Computed values

Formula; System; Functional; Remark; ΔE_ads for the molecularly adsorbed state (negative = stable) [eV]
amorphous SiO2 film surface with an areal OH density of 4.1/nm²; "Mo(CO)6 adsorbed on a full inhibitor layer of butyltrihydroxysilane (bound by Si(nBu)(OH)3 + H* → SiC4H11O2* + H2O; 2.8 per nm²), surface cell area 1.45 nm²"; r²SCAN+rVV10; "not checked against measurements; one patch of a glass that a learned potential made; the slab has a lower form"; -0.67
β-Si3N4(0001) with 6.0 OH and 6.0 NH per nm²; "MoCl5 adsorbed on a full inhibitor layer of (dimethylamino)trimethylsilane (bound by SiMe3(NMe2) + H* → SiC3H9* + C2H7N; 2.0 per nm²), less one molecule per cell,, 1.50 nm² cell"; optB88-vdW//r²SCAN+rVV10; "not checked against measurements; the slab has a lower form"; -1.46